DFT results

[r2SCAN+rVV10] monoclinic BiLa6Sb2As3 in C2/m: average QTAIM atomic volume of La = 23.9 Å^3, average QTAIM atomic volume of Bi = 44.7 Å^3, average QTAIM atomic volume of Sb = 43.7 Å^3, average QTAIM atomic volume of As = 37.2 Å^3
[r²SCAN] orthorhombic Al10Cu2La in Fmmm: average QTAIM atomic volume of La = 22.3 Å^3, average QTAIM atomic volume of Cu = 18.4 Å^3, average QTAIM atomic volume of Al = 15.9 Å^3
[r²SCAN] monoclinic Na2CN2 in C2/m: average QTAIM atomic volume of Na = 8.7 Å^3, average QTAIM atomic volume of C = 6.9 Å^3, average QTAIM atomic volume of N = 19.8 Å^3
[r²SCAN] orthorhombic Zn4Cu4Y3 in Immm: average QTAIM atomic volume of Y = 16.0 Å^3, average QTAIM atomic volume of Cu = 19.2 Å^3, average QTAIM atomic volume of Zn = 17.4 Å^3
[r2SCAN+rVV10] SbOF3 in Imma: average QTAIM atomic volume of Sb = 9.0 Å^3, average QTAIM atomic volume of O = 14.7 Å^3, average QTAIM atomic volume of F = 14.0 Å^3
[r²SCAN] hexagonal WLaGe3 in P63/mmc: average QTAIM atomic volume of La = 20.9 Å^3, average QTAIM atomic volume of W = 17.7 Å^3, average QTAIM atomic volume of Ge = 20.1 Å^3
[r²SCAN] Fe2CuZn in Cmm2: average QTAIM atomic volume of Fe = 11.9 Å^3, average QTAIM atomic volume of Cu = 12.3 Å^3, average QTAIM atomic volume of Zn = 12.5 Å^3
[r²SCAN] monoclinic V2ZnO6 in C2/c: average QTAIM atomic volume of Zn = 8.7 Å^3, average QTAIM atomic volume of V = 6.3 Å^3, average QTAIM atomic volume of O = 11.9 Å^3
[r²SCAN] YAgOTe in P4/nmm: average QTAIM atomic volume of Ag = 19.0 Å^3, average QTAIM atomic volume of Y = 14.2 Å^3, average QTAIM atomic volume of O = 13.5 Å^3, average QTAIM atomic volume of Te = 35.0 Å^3
[r²SCAN] orthorhombic Sn2Al3Y3 in Cmcm: average QTAIM atomic volume of Y = 17.9 Å^3, average QTAIM atomic volume of Al = 21.8 Å^3, average QTAIM atomic volume of Sn = 35.1 Å^3
[r2SCAN+rVV10] C12H12N6O4 in P-1: average QTAIM atomic volume of C = 8.6 Å^3, average QTAIM atomic volume of H = 6.1 Å^3, average QTAIM atomic volume of O = 16.2 Å^3, average QTAIM atomic volume of N = 14.0 Å^3
[r²SCAN] orthorhombic RuRhO4 in Cmmm: average QTAIM atomic volume of Rh = 11.0 Å^3, average QTAIM atomic volume of Ru = 10.3 Å^3, average QTAIM atomic volume of O = 10.3 Å^3
[r²SCAN] orthorhombic Al4CuLa3 in Pmmn: average QTAIM atomic volume of La = 26.0 Å^3, average QTAIM atomic volume of Cu = 22.8 Å^3, average QTAIM atomic volume of Al = 24.6 Å^3
[r²SCAN] Yb4Al6PoO12 in I-43m: average QTAIM atomic volume of Yb = 18.5 Å^3, average QTAIM atomic volume of Al = 3.5 Å^3, average QTAIM atomic volume of Po = 66.5 Å^3, average QTAIM atomic volume of O = 18.9 Å^3
[r²SCAN] tetragonal Ag2Pd9Fe in P4/mmm: average QTAIM atomic volume of Fe = 10.6 Å^3, average QTAIM atomic volume of Pd = 15.6 Å^3, average QTAIM atomic volume of Ag = 14.9 Å^3
[r²SCAN] orthorhombic Sn2InS4 in Cmmm: average QTAIM atomic volume of In = 15.3 Å^3, average QTAIM atomic volume of Sn = 19.6 Å^3, average QTAIM atomic volume of S = 28.4 Å^3
[r2SCAN+U] NaNp2F8 in C2/m: average QTAIM atomic volume of Na = 8.4 Å^3, average QTAIM atomic volume of Np = 15.9 Å^3, average QTAIM atomic volume of F = 12.4 Å^3
[r²SCAN] La3Co4Ni2 in C2/m: average QTAIM atomic volume of La = 22.1 Å^3, average QTAIM atomic volume of Co = 18.2 Å^3, average QTAIM atomic volume of Ni = 18.8 Å^3
[r²SCAN] monoclinic PtNi2Mg8 in C2/m: average QTAIM atomic volume of Mg = 7.3 Å^3, average QTAIM atomic volume of Ni = 43.4 Å^3, average QTAIM atomic volume of Pt = 49.9 Å^3
[r2SCAN+rVV10] monoclinic Sn2Tl2Se3 in C2/m: average QTAIM atomic volume of Tl = 30.5 Å^3, average QTAIM atomic volume of Sn = 25.8 Å^3, average QTAIM atomic volume of Se = 30.1 Å^3
[r²SCAN] orthorhombic Pt3MoSi4 in Pnma: average QTAIM atomic volume of Mo = 14.7 Å^3, average QTAIM atomic volume of Pt = 19.6 Å^3, average QTAIM atomic volume of Si = 11.2 Å^3
[r²SCAN] tetragonal Al4Ru5Cr in P4/mmm: average QTAIM atomic volume of Cr = 9.5 Å^3, average QTAIM atomic volume of Ru = 20.5 Å^3, average QTAIM atomic volume of Al = 4.9 Å^3
[r²SCAN] orthorhombic In3Rh5 in Cmmm: average QTAIM atomic volume of Rh = 16.8 Å^3, average QTAIM atomic volume of In = 14.3 Å^3
[r2SCAN+U+rVV10] monoclinic Mn5MgI12 in C2/m: average QTAIM atomic volume of Mg = 6.5 Å^3, average QTAIM atomic volume of Mn = 13.6 Å^3, average QTAIM atomic volume of I = 44.8 Å^3
[r²SCAN] monoclinic IrRhP6 in C2/m: average QTAIM atomic volume of Rh = 15.7 Å^3, average QTAIM atomic volume of Ir = 17.6 Å^3, average QTAIM atomic volume of P = 16.0 Å^3
[r²SCAN] stannite SnHgCu2S4: average QTAIM atomic volume of Cu = 14.1 Å^3, average QTAIM atomic volume of Hg = 24.2 Å^3, average QTAIM atomic volume of Sn = 19.1 Å^3, average QTAIM atomic volume of S = 24.8 Å^3
[r²SCAN] monoclinic Au2CoLa6N in P21/c: average QTAIM atomic volume of La = 26.2 Å^3, average QTAIM atomic volume of Co = 24.3 Å^3, average QTAIM atomic volume of Au = 37.8 Å^3, average QTAIM atomic volume of N = 16.1 Å^3
[r²SCAN] tetragonal Tc2NbZr in P4/mmm: average QTAIM atomic volume of Zr = 13.3 Å^3, average QTAIM atomic volume of Nb = 13.8 Å^3, average QTAIM atomic volume of Tc = 20.0 Å^3
[r²SCAN] hexagonal CrRaS3 in P63/mmc: average QTAIM atomic volume of Ra = 29.2 Å^3, average QTAIM atomic volume of Cr = 9.0 Å^3, average QTAIM atomic volume of S = 25.7 Å^3
[r²SCAN] monoclinic Pd3HfMg in Cm: average QTAIM atomic volume of Mg = 5.5 Å^3, average QTAIM atomic volume of Hf = 13.9 Å^3, average QTAIM atomic volume of Pd = 20.9 Å^3
[r²SCAN] tetragonal Sn4CrMg in I4/mcm: average QTAIM atomic volume of Mg = 6.7 Å^3, average QTAIM atomic volume of Cr = 15.8 Å^3, average QTAIM atomic volume of Sn = 29.2 Å^3
[r2SCAN+U] KPu4Cl12 in Im-3: average QTAIM atomic volume of K = 22.8 Å^3, average QTAIM atomic volume of Pu = 21.6 Å^3, average QTAIM atomic volume of Cl = 34.7 Å^3